HSEsol run on BaSr2RhO5(100) slab (space group Immm), t_film = 7.6 Å finished: magnetic moment per atom = 0.1 μ_B/atom